Within r2SCAN meta-GGA, P1 Ru1 Sc1 (P$\bar{6}$2m) is found to have a cell volume per atom of 14.9 Å³/atom. Within r2SCAN+rVV10, a disordered solid solution of Ti$_{3}$TeSe$_{3}$ (C2/m) is found to have a cell volume per atom of 21.0 Å³/atom.